Computed values

compound; case; method; remark; result
N on O's site in amorphous In-Ga-Zn oxide (In:Ga:Zn = 2:1:2); at an O site originally bonded to Ga at 1.80 Å, Zn at 1.96 Å, In at 2.10 Å, Fermi level at the conduction band minimum, against ½N2 and ½O2; HISS; "a learned potential made the glass; not checked against measurements, and a related check on crystals missed; a single hole may be bound too weakly; one site in one model"; formation energy (charge 0) 4.76 eV
Co(CH₂CHCH₂)(CO) on Al/Co-terminated CoAl(110); -; optB88-vdW//rev-vdW-DF2; the same calculation in rev-vdW-DF2 missed its lab check; formation energy (against Co(s), CH4(g), H2O(g) and H2(g)) 3.73 eV
CCF₂/Ir(111); -; r2SCAN+rVV10//rev-vdW-DF2; the same calculation in rev-vdW-DF2 missed its lab check; formation energy (against CH4(g), HF(g) and H2(g)) 3.06 eV
CH₃NH adsorbed on Si-terminated IrSi(011) (axes b < a < c); -; optB88-vdW//rev-vdW-DF2; the same calculation in rev-vdW-DF2 missed its lab check; formation energy (against CH4(g), NH3(g) and H2(g)) -0.12 eV
F_O defect in a-In-Zn-O (In/Zn = 2/1); on a fourfold O site with Zn (1.96, 2.04 Å) and In (2.13, 2.20 Å) neighbors in the pristine host, Fermi energy at the conduction band edge, with respect to ½F₂ and ½O₂; HSE06; "a learned potential made the glass; not checked against measurements; one site in one model"; formation energy (charge +1) -1.25 eV
N on O's site in amorphous InGaZnO4 (cooled at 3 K/ps); at an O site originally bonded to Zn at 1.96 Å, Ga at 2.02 Å, In at 2.19 Å, In at 2.26 Å, Fermi level at the conduction band minimum, against ½N2 and ½O2; HSE06; "a learned potential made the glass; not checked against measurements, and a related check on crystals missed; a single hole may be bound too weakly; one site in one model"; formation energy (charge 0) 4.86 eV
SiCl₃* on the Ni-terminated δ-Ni₂Si(100) surface (axes b < a < c); -; rev-vdW-DF2; this method missed its lab check; formation energy (against HCl(g), SiH4(g) and H2(g)) -3.96 eV
CH₃NC(CH₂)O/Ru(101̄1); -; optB88-vdW//rev-vdW-DF2; the same calculation in rev-vdW-DF2 missed its lab check; formation energy (against CH4(g), H2O(g), NH3(g) and H2(g)) 1.83 eV